DFT results

At the HSE12 level, the point defect Nb_Mo in AlMoW₂ (space group No. 40) (site fraction 1/8) shows a density of states within about 0.4 eV of the Fermi energy of 0.281 states/eV per atom. At the vdW-DF2 level, BiIn₉Mg₂ (space group No. 123) shows a density of states within about 0.4 eV of the Fermi energy of 0.433 states/eV per atom. According to hybrid DFT (HSE06), a neutral Ga-on-Pt antisite (next to 2 Ga, 8 Pt and 2 Ti) in TiPt6Ga (space group P4/mmm) (32-atom cell) has a density of states within about 0.4 eV of the Fermi energy of 0.261 states/eV per atom. According to DFT (PBEsol), the point defect Ta_V (site 2 of 2) in B₆NbV₄ (space group No. 65) (site fraction 1/16) has a density of states within about 0.4 eV of the Fermi energy of 0.356 states/eV per atom. At the DFT (r2SCAN) level, ScPd6PbGe (space group P-6) shows a density of states within about 0.4 eV of the Fermi energy of 0.300 states/eV per atom, an isotropic shear modulus μ (Hill approximation) of 36.60 GPa, an aggregate Young's modulus Y (VRH) of 100.6 GPa, an enthalpy of mixing ΔH_mix from the P6̄2m end members ScPd₆Ge₂ and ScPd₆Pb₂ of 13.95 meV per atom, a polycrystalline Poisson's ratio ν (Hill average) of 0.374 and a longitudinal sound velocity vl (polycrystalline) of 4.122 km s⁻¹. According to LAK, the neutral point defect V_Ta in C₄Nb₂SiTa (space group No. 156) (supercell size: 32 atoms) has a density of states within about 0.4 eV of the Fermi energy of 0.364 states/eV per atom. At the DFT (PBEsol) level, the neutral point defect Ga_Sc in GaRuSc (space group No. 189) (supercell size: 27 atoms) shows a density of states within about 0.4 eV of the Fermi energy of 0.530 states/eV per atom. At the MVS level, N₂TaY (space group No. 62) shows a density of states within about 0.4 eV of the Fermi energy of 0.172 states/eV per atom. At the DFT (PBEsol) level, the neutral point defect V_Cu in CuF₆Pt (space group No. 163) (supercell size: 48 atoms) shows a density of states within about 0.4 eV of the Fermi energy of 0.532 states/eV per atom, a spin polarization near EF of -50.49 %, a total spin magnetic moment of the cell of 7 Bohr magnetons and a largest on-site spin moment of 0.727 Bohr magnetons. At the DFT (r2SCAN) level, Na substituting for Ca in CaRuO3 (space group P6322) (1 in 6) shows a density of states within about 0.4 eV of the Fermi energy of 0.554 states/eV per atom. According to DFT (r2SCAN), Zr6N2O (space group Pnnm) has a density of states within about 0.4 eV of the Fermi energy of 0.635 states/eV per atom. According to DFT-LDA, the neutral point defect V_Ir in GeHfIr (space group No. 186) (supercell size: 36 atoms) has a density of states within about 0.4 eV of the Fermi energy of 0.564 states/eV per atom. At the hybrid DFT (HSE06) level, C15 TaV₂ shows a density of states within about 0.4 eV of the Fermi energy of 1.146 states/eV per atom. According to hybrid DFT (HSE06), a neutral Zr vacancy (13-fold site) in Zr4Zn2In5 (space group P2/m) (33-atom cell) has a density of states within about 0.4 eV of the Fermi energy of 0.385 states/eV per atom. At the DFT (r2SCAN) level, the neutral point defect V_La in BaLaTe₂ (space group No. 123) (supercell size: 32 atoms) (remark: doubtful) shows a density of states within about 0.4 eV of the Fermi energy of 0.397 states/eV per atom. According to r2SCAN+D3(BJ)-ATM, TiPd12Sn3 (space group P4/mmm) has a density of states within about 0.4 eV of the Fermi energy of 0.285 states/eV per atom. According to hybrid DFT (HSE06), the point defect Pb_Si in Ga₃Pt₄SiY₂ (space group No. 115) (site fraction 1/4) has a density of states within about 0.4 eV of the Fermi energy of 0.338 states/eV per atom. According to DFT (PBEsol), the neutral point defect V_Hf (3-fold site) in C₃Hf₄S (space group No. 166) (supercell size: 32 atoms) has a density of states within about 0.4 eV of the Fermi energy of 0.151 states/eV per atom. According to r2SCAN+rVV10, Ta substituting for Yb in Yb3Pd4 (space group R-3) (1 in 12) has a density of states within about 0.4 eV of the Fermi energy of 6.137 states/eV per atom. According to SOGGA11, TaW7 (space group P-4m2) has a density of states within about 0.4 eV of the Fermi energy of 0.516 states/eV per atom. According to hybrid DFT (HSE06), the neutral point defect V_O (next to 1 Ir) in In₂IrO₆ (space group No. 58) (supercell size: 36 atoms) (remark: doubtful: the run may have ended in a false, metastable or unconverged electronic or spin state) has a density of states within about 0.4 eV of the Fermi energy of 0.208 states/eV per atom. At the MGGAC level, the point defect As_P in B₄InN₄P (space group No. 160) (25% As-doped) shows a density of states within about 0.4 eV of the Fermi energy of 0.125 states/eV per atom. According to WC, PdRh₂Zn₃ (space group No. 123) has a density of states within about 0.4 eV of the Fermi energy of 0.545 states/eV per atom. According to DFT (r2SCAN), the point defect Ag_Fe in D019 Fe₃Ga (space group No. 194) (5.56% Ag-doped) has a density of states within about 0.4 eV of the Fermi energy of 0.586 states/eV per atom, a spin polarization near EF of -42.33 %, a total spin magnetic moment of the cell of 43.61 Bohr magnetons and a largest on-site spin moment of 2.772 Bohr magnetons. According to DFT (r2SCAN), Hf₂Si (space group No. 140) has a density of states within about 0.4 eV of the Fermi energy of 0.396 states/eV per atom. At the DFT (PBEsol) level, MgSn₂Y (space group No. 139) shows a density of states within about 0.4 eV of the Fermi energy of 0.463 states/eV per atom. According to DFT-LDA, α-NbPd₃ has a density of states within about 0.4 eV of the Fermi energy of 0.489 states/eV per atom. According to DFT (PBEsol), a neutral Ca-on-Zr antisite in CaZrIr2 (space group P4/mmm) (32-atom cell) has a density of states within about 0.4 eV of the Fermi energy of 0.368 states/eV per atom. At the DFT (PBEsol) level, the neutral point defect V_Ag (site 4 of 4) in Ag₄CuIn (space group No. 156) (supercell size: 24 atoms) shows a density of states within about 0.4 eV of the Fermi energy of 0.293 states/eV per atom. According to DFT (r2SCAN), the point defect Zn_Al in AlIr₇ (space group No. 225) (site fraction 1/4) (remark: doubtful) has a density of states within about 0.4 eV of the Fermi energy of 0.734 states/eV per atom. At the r2SCAN+SOC level, the point defect Hg_Ga in GaLaPd (space group No. 187) (site fraction 1/12) shows a density of states within about 0.4 eV of the Fermi energy of 0.695 states/eV per atom. At the DFT (PBEsol) level, Au substituting for Pd (12-fold site) in Pd5AgSi (space group P4/mmm) (1 in 20) shows a density of states within about 0.4 eV of the Fermi energy of 0.507 states/eV per atom.